Calculated properties

HSE06 + SOC gives the interface of In₀.₃₇₅Ga₀.₆₂₅N with In₀.₁₂₅Al₀.₈₇₅N grown on ZnO(0001) a conduction band lineup (In₀.₁₂₅Al₀.₈₇₅N measured from In₀.₃₇₅Ga₀.₆₂₅N) of 1.55 eV, a theoretical Eg(In₀.₃₇₅Ga₀.₆₂₅N) of 1.87 eV and a theoretical Eg(In₀.₁₂₅Al₀.₈₇₅N) of 4.15 eV.